alpha-As2Te3 (C2/m), W substituting for As (6-fold site), 1 in 12
functional: r2SCAN+rVV10
lattice constant a: 14.52 Å
lattice constant b: 4.031 Å
lattice constant c: 9.994 Å
mean distance from the doped site to its 6 nearest neighbours: 2.777 Å
change in volume per atom: -0.681 %

L12 Ni3Fe (#221), Ga_Ni defect, 1 in 24
functional: r²SCAN
lattice constant a: 3.524 Å
mean distance from the doped site to its 12 nearest neighbours: 2.522 Å
change in volume per atom: 0.865 %